Simulation summary

Cu2LiAsS4 (space group I-42m, No. 121), at 300 K / r2SCAN meta-GGA / cubic force at classical thermal amplitudes (% of harmonic) 23 / four-phonon share of heat-carrying phonon scattering in per cent 14 / wave-like tunneling share of κL in percent 3
α-quartz-type GaAsO4 (space group P3121), electrons / r2SCAN + SOC / Seebeck coefficient (1e+18 cm⁻³ doping, 600 K) -475 μV K⁻¹ / Seebeck coefficient (1e+19 cm⁻³ doping, 600 K) -280 μV K⁻¹ / Seebeck coefficient (1e+20 cm⁻³ doping, 600 K) -112 μV K⁻¹
Cr5B3 (chromium boride) (space group I4/mcm, No. 140), B 1s core-level photoemission, reference: ZrB2, in space group 191 / r2SCAN meta-GGA / binding energy relative to the Fermi level 187.37 eV / ΔBE -0.53 eV / initial-state shift -0.30 eV / screening contribution to the core-level shift -0.23 eV
GaAgSeS (space group Cc, No. 9) / r2SCAN + SOC / undoped electrical conductivity over relaxation time along the best-conducting direction at 600 K 4.9e-05 ×10¹⁸ per Ω m s / undoped electrical conductivity over relaxation time along the best-conducting direction at 900 K 0.0047 ×10¹⁸ per Ω m s / undoped σ/τ along the second-best conducting axis at 600 K 3.9e-05 ×10¹⁸ per Ω m s / undoped σ/τ along the second-best conducting axis at 900 K 0.0041 ×10¹⁸ per Ω m s / σ/τ (no doping, third principal direction, T = 600 K) 3.9e-05 ×10¹⁸ per Ω m s / σ/τ (no doping, third principal direction, T = 900 K) 0.0040 ×10¹⁸ per Ω m s
Ca5Co2Sc2O12 (space group C2) / r2SCAN+U (remark: without LO-TO splitting) / highest Γ-point phonon frequency 649 cm⁻¹
β-InSe, n-type carriers / PBEsol on HSE06 bands / carrier drift mobility in the a direction at room temperature 880 cm2/V·s / carrier drift mobility in the c direction at room temperature 1400 cm2/V·s
Bi4Ti3O12 (bismuth titanium oxide) (space group I4/mmm, No. 139), p-type transport / HSE06 + SOC / peak relaxation-time-normalized power factor at room temperature 3.6 ×10¹⁰ W/(m K² s) / peak relaxation-time-normalized power factor at 600 K 7.2 ×10¹⁰ W/(m K² s) / peak relaxation-time-normalized power factor at 900 K 12 ×10¹⁰ W/(m K² s)
BaSn2O2(OH)2 (space group P21/m) / r2SCAN+rVV10 (remark: without LO-TO splitting) / highest Γ-point phonon frequency 3664 cm⁻¹